Formula  Symmetry  System  Theory  Remark  Result
WV2SiC4  P3m1  -  HSE06  -  C33 394.4 GPa; C44 67.36 GPa; Poisson's ratio (Hill) 0.344; longitudinal sound velocity vl (polycrystalline) 7.217 km/s; speed of sound (shear waves, polycrystal) 3.521 km/s; θD from elastic constants 525.7 K
SrCuIn₂Ge  I4mm  -  PBEsol  -  near-Fermi-level density of states (DOS, window half-width ≈ 0.2 eV) 0.252 states/eV per atom; G_VRH 34.35 GPa; aggregate Young's modulus Y (VRH) 86.50 GPa; C11 92.28 GPa; C12 43.52 GPa; C13 38.46 GPa
MgCd₃Zn₂Se₆  P1  -  r2SCAN  -  mean electronic dielectric constant ε∞ 6.024; long-wavelength index of refraction (isotropic average) 2.454
ZnAsS₃  C2/m  -  optB86b-vdW  -  directionally averaged hole effective mass (harmonic mean) 0.670 m0
ScTlSnBr₆  P312  +1.5% uniaxial strain along [1-100], other dimensions held  r2SCAN  -  computed band gap Eg 2.77 eV
Ca3GaO  Pm-3m  -1.6% biaxial strain in the (001) plane  WC  -  near-Fermi-level density of states (DOS, window half-width ≈ 0.2 eV) 0.708 states/eV per atom
Ca2Rh  I4/mmm  -  SevenNet-0 (machine-learned potential)  doubtful: it relaxed to a cell whose proportions differ from the given one's by over 8%  ΔEf -0.30 eV per atom
Rb₂NaInCl₄  P2/m  -  WC  -  computed band gap Eg 3.04 eV
Ca₃SrTa₂O₉  P6₃/m  -  MACE-MPA-0 (machine-learned potential)  -  C44 35.99 GPa; highest zone-center phonon frequency of the computed cell 785.9 cm-1; Poisson's ratio (Hill) 0.302; longitudinal sound velocity vl (polycrystalline) 5.359 km/s; speed of sound (shear waves, polycrystal) 2.852 km/s; θD from elastic constants 382.7 K
AcZn₂PN₄  I-42m  -  TASK  -  electron effective mass 0.29 m0
Ba₂Ca₂SiGeS₈  Pm  -  HSE06  -  computed band gap Eg 3.57 eV
α-iron disilicide  -  -  PET-OMat-S (machine-learned potential)  without LO-TO splitting  ω_max(Γ) 533 cm-1